| formula | case | theory | IP [eV] |
|---|---|---|---|
| Cu2MoSe4 | W substituting for Mo in a sheet, 1 in 4 | r2SCAN | 5.44 |